Calculations on the reaction GeCl2(g) + Cl* → GeCl3* (insertion in a surface bond) at a surface Si atom on chlorine-covered silicon (110) surface (1.25 nm² cell) with transition-state theory on r²SCAN+rVV10 (remark: not checked against measurements; includes the strain of a crowded layer) yield a log10(k/s⁻¹) from the adsorbed state at 800 °C of 2.7 and a log10(k/s⁻¹) from the adsorbed state at 1000 °C of 4.2.